Calculations on Ta₂MoCo₉ in R3m (+0.8% (0001) biaxial strain) with EAM (force field) yield a ΔE vs. the undeformed cell of 1.725 meV per atom and a mean biaxial stress (tension positive) of 2.778 GPa. With AM05, we obtain for wurtzite aluminum nitride in P6₃mc (-0.75% (0001) biaxial strain) a ΔE vs. the undeformed cell of 1.710 meV per atom and a mean biaxial stress (tension positive) of -3.465 GPa. With SevenNet-0 (machine-learned potential), we obtain for Fe₄CoNi₃ in I4/mmm (+1.5% uniaxial deformation along [001]) a ΔE vs. the undeformed cell of 0.752 meV per atom and an applied uniaxial stress (σ > 0 for tension) of 1.466 GPa. With DFT-PBE, we obtain for a sheet of Sn2SSe (+1.6% uniaxial strain in its plane, at right angles to a shortest lattice vector) a ΔE vs. the undeformed cell of 0.187 meV per atom and a uniaxial stress (tension positive) of 0.299 N/m.